| compound | case | method | remark | result |
|---|---|---|---|---|
| amorphous phase of In-Ga-Zn-O with 5:1:3 cation stoichiometry | O atom (bonded to 3 In; 3.55 Å from the defect) at an O vacancy (charge 0; the missing O was bonded to 3 In and 1 Zn; nearest metals In at 1.7 Å, In at 1.9 Å, Zn at 2.2 Å, In at 2.7 Å and In at 3.5 Å) | LAK on r2SCAN geometries | such values missed their lab check; a learned potential made the glass | NQCC C_Q for ¹⁷O 3.85 MHz |
| glassy InGaZnO$_4$ | O atom (bonded to 1 In, 1 Ga and 2 Zn at 1.87 to 2.12 Å), defect-free, melt-quenched sample 6 | LAK on r2SCAN geometries | such values missed their lab check; a learned potential made the glass | NQCC C_Q for ¹⁷O 3.20 MHz |
| amorphous In-Ga-Zn oxide (In:Ga:Zn = 3:1:2) | O atom (bonded to 1 In, 1 Ga and 2 Zn; 2.37 Å from the defect) at an O vacancy (charge 0; the missing O was bonded to 3 In and 1 Zn; nearest metals Zn at 1.6 Å, In at 1.9 Å, In at 2.5 Å, In at 2.9 Å and In at 3.1 Å) | LAK on r2SCAN geometries | such values missed their lab check; a learned potential made the glass; it may ionize in a larger cell | NQCC C_Q for ¹⁷O 2.49 MHz |
| amorphous In-Ga-Zn oxide (In:Ga:Zn = 4:1:1) | O atom (bonded to 2 In and 1 Ga; to 3 In and 1 Ga without the defect; 3.72 Å from the defect) at interstitial H (charge -1; as a hydroxyl; nearest metals Ga at 2.4 Å, In at 2.6 Å, In at 2.7 Å, In at 2.8 Å and In at 3.2 Å) | LAK on r2SCAN geometries | such values missed their lab check; a learned potential made the glass; metals trap two of the electrons, and in HSE06 such forms are almost never as stable as charge +1; includes a lasting rearrangement of the glass | NQCC C_Q for ¹⁷O 4.55 MHz |
| amorphous phase of In-Ga-Zn-O with 4:2:3 cation stoichiometry | O atom (bonded to 2 In, 1 Ga and 1 Zn at 1.84 to 2.61 Å), defect-free, melt-quenched sample 2 | HSE06 on r2SCAN geometries | such values missed their lab check; a learned potential made the glass | NQCC C_Q for ¹⁷O 3.95 MHz |
| amorphous phase of In-Ga-Zn-O with 2:1:1 cation stoichiometry | O atom (bonded to 1 In, 1 Ga and 2 Zn; 2.96 Å from the defect) at interstitial H (charge -1; as H on metal; nearest metals Zn at 1.7 Å, Zn at 1.7 Å, In at 2.5 Å, Ga at 3.0 Å and Zn at 3.2 Å) | LAK on r2SCAN geometries | such values missed their lab check; a learned potential made the glass; usually not the lowest form at this charge | NQCC C_Q for ¹⁷O 3.16 MHz |
| amorphous gallium zinc oxide with an atomic Ga:Zn ratio of 1:1 | O atom (bonded to 2 Ga and 1 Zn; 3.62 Å from the defect) at interstitial H (charge -1; as a hydroxyl; nearest metals Ga at 2.5 Å, Ga at 2.5 Å, Zn at 2.5 Å, Zn at 2.6 Å and Zn at 2.8 Å) | HSE06 on r2SCAN geometries | such values missed their lab check; a learned potential made the glass; metals trap two of the electrons, and in HSE06 such forms are almost never as stable as charge +1 | NQCC C_Q for ¹⁷O 5.93 MHz |
| amorphous phase of In-Ga-Zn-O with 2:2:1 cation stoichiometry | O atom (bonded to 2 In, 1 Ga and 1 Zn at 1.86 to 2.32 Å), defect-free, melt-quenched sample 3 | r2SCAN with semicore states | such values missed their lab check; a learned potential made the glass | NQCC C_Q for ¹⁷O -1.62 MHz |
| amorphous phase of In-Ga-Zn-O with 1:2:1 cation stoichiometry | O atom (bonded to 2 In and 1 Ga; 3.69 Å from the defect) at an O vacancy holding one H (charge -1; as H on metal; the missing O was bonded to 2 In and 1 Ga; nearest metals Ga at 1.6 Å, In at 1.9 Å, In at 2.3 Å, In at 3.2 Å and Zn at 3.3 Å) | HSE06 on r2SCAN geometries | such values missed their lab check; a learned potential made the glass; metals trap two of the electrons, and in HSE06 such forms are almost never as stable as charge +1 | NQCC C_Q for ¹⁷O 5.01 MHz |
| amorphous In-Zn oxide (In:Zn = 1:1) | O atom (bonded to 3 In and 1 Zn; 2.91 Å from the defect) at interstitial H (charge +1; as a hydroxyl; nearest metals In at 2.6 Å, In at 2.6 Å, In at 2.7 Å, In at 2.8 Å and In at 2.8 Å) | LAK on r2SCAN geometries | such values missed their lab check; a learned potential made the glass; includes a lasting rearrangement of the glass; the sign means little, as η is near 1 | NQCC C_Q for ¹⁷O 2.85 MHz |
| amorphous In-Ga-Zn oxide (In:Ga:Zn = 1:3:6) | O atom (bonded to 1 In, 1 Ga and 2 Zn at 1.85 to 2.63 Å), defect-free, quenched sample 2 | r2SCAN with semicore states | such values missed their lab check; a learned potential made the glass | NQCC C_Q for ¹⁷O 2.86 MHz |
| amorphous indium zinc oxide with an atomic In:Zn ratio of 1:3 | O atom (bonded to 2 In and 2 Zn; 3.82 Å from the defect) at interstitial H (charge -1; as a hydroxyl; nearest metals Zn at 2.3 Å, Zn at 2.4 Å, In at 2.7 Å, Zn at 2.7 Å and Zn at 2.8 Å) | HSE06 on r2SCAN geometries | such values missed their lab check; a learned potential made the glass; it may ionize in a larger cell; metals trap two of the electrons, and in HSE06 such forms are almost never as stable as charge +1; the sign means little, as η is near 1 | NQCC C_Q for ¹⁷O -2.08 MHz |
| amorphous In-Ga-Zn oxide (In:Ga:Zn = 2:1:2) | O atom (neighbours Zn at 1.97 Å (which has 4 O), In at 2.11 Å (6 O), In at 2.22 Å (5 O), In at 2.34 Å (6 O); 2.72 Å from the defect) at an O vacancy holding one H (charge +1; as H on metal; the missing O was bonded to 2 In and 2 Zn; nearest metals Zn at 1.8 Å, Zn at 1.9 Å, In at 2.2 Å, In at 2.6 Å and Ga at 3.4 Å) | HSE06 on r2SCAN geometries | such values missed their lab check; a learned potential made the glass; the sign means little, as η is near 1 | NQCC C_Q for ¹⁷O -1.78 MHz; asymmetry parameter η of the electric field gradient tensor 0.79 |
| amorphous phase of In-Ga-Zn-O with 3:1:1 cation stoichiometry | O atom (bonded to 2 In, 1 Ga and 1 Zn; 2.74 Å from the defect) at an O vacancy (charge 0; the missing O was bonded to 1 In and 2 Ga; nearest metals Ga at 1.6 Å, In at 1.7 Å, Ga at 2.4 Å, Zn at 2.6 Å and In at 3.4 Å) | HSE06 on r2SCAN geometries | such values missed their lab check; a learned potential made the glass | NQCC C_Q for ¹⁷O -2.17 MHz |
| amorphous indium zinc oxide with an atomic In:Zn ratio of 1:2 | O atom (bonded to 1 In and 3 Zn; to 2 In and 2 Zn without the defect; 1.89 Å from the defect) at an O vacancy holding one H (charge -1; as H on metal; the missing O was bonded to 2 In and 2 Zn; nearest metals Zn at 1.9 Å, Zn at 2.0 Å, In at 2.2 Å, In at 2.4 Å and Zn at 3.3 Å) | LAK on r2SCAN geometries | such values missed their lab check; a learned potential made the glass; it may ionize in a larger cell; metals trap two of the electrons, and in HSE06 such forms are almost never as stable as charge +1; the sign means little, as η is near 1 | NQCC C_Q for ¹⁷O 3.23 MHz |
| amorphous phase of In-Ga-Zn-O with 10:1:1 cation stoichiometry | O atom (bonded to 3 In and 1 Ga; 2.75 Å from the defect) at an O vacancy holding two H (charge +2; as one H on metal and a hydroxyl; the missing O was bonded to 2 In, 1 Ga and 1 Zn; nearest metals In at 2.1 Å, Zn at 2.2 Å, In at 2.2 Å, Ga at 2.4 Å and Ga at 3.7 Å) | HSE06 on r2SCAN geometries | such values missed their lab check; a learned potential made the glass; the sign means little, as η is near 1 | NQCC C_Q for ¹⁷O -2.70 MHz |
| amorphous phase of In-Ga-Zn-O with 1:1:2 cation stoichiometry | O atom (bonded to 1 In and 2 Ga at 1.83 to 2.21 Å), defect-free, melt-quenched sample 1 | r2SCAN with semicore states | such values missed their lab check; a learned potential made the glass | NQCC C_Q for ¹⁷O 5.78 MHz |
| amorphous In-Ga-Zn oxide (In:Ga:Zn = 1:1:4) | O atom (bonded to 2 In and 2 Zn; 3.27 Å from the defect) at an O vacancy (charge +2; the missing O was bonded to 2 In and 2 Zn; nearest metals Zn at 2.4 Å, In at 2.4 Å, In at 2.4 Å, Zn at 2.9 Å and Zn at 3.4 Å) | LAK on r2SCAN geometries | such values missed their lab check; a learned potential made the glass | NQCC C_Q for ¹⁷O -2.89 MHz |
| amorphous phase of In-Ga-Zn-O with 5:1:6 cation stoichiometry | O atom (bonded to 4 In; 3.07 Å from the defect) at interstitial H (charge -1; as a hydroxyl; nearest metals In at 2.2 Å, Zn at 2.4 Å, Zn at 2.5 Å, In at 2.5 Å and In at 2.9 Å) | HSE06 on r2SCAN geometries | such values missed their lab check; a learned potential made the glass; metals trap two of the electrons, and in HSE06 such forms are almost never as stable as charge +1; includes a lasting rearrangement of the glass | NQCC C_Q for ¹⁷O 2.33 MHz |
| glassy In$_2$O$_3$ | O atom (bonded to 4 In at 2.04 to 2.48 Å), defect-free, melt-quenched sample 2 | HSE06 on r2SCAN geometries | such values missed their lab check; a learned potential made the glass | NQCC C_Q for ¹⁷O 3.99 MHz |
| amorphous phase of In-Ga-Zn-O with 1:3:2 cation stoichiometry | O atom (bonded to 1 In, 1 Ga and 1 Zn; 3.21 Å from the defect) at interstitial H (charge -1; as H on metal; nearest metals In at 1.8 Å, Zn at 2.2 Å, Zn at 2.9 Å, Zn at 2.9 Å and Ga at 3.1 Å) | HSE06 on r2SCAN geometries | such values missed their lab check; a learned potential made the glass; usually not the lowest form at this charge; includes a lasting rearrangement of the glass | NQCC C_Q for ¹⁷O 5.56 MHz |
| amorphous gallium zinc oxide with an atomic Ga:Zn ratio of 1:5 | O atom (bonded to 1 Ga and 3 Zn at 1.86 to 2.22 Å), defect-free, melt-quenched sample 2 | LAK on r2SCAN geometries | such values missed their lab check; a learned potential made the glass | NQCC C_Q for ¹⁷O 3.33 MHz |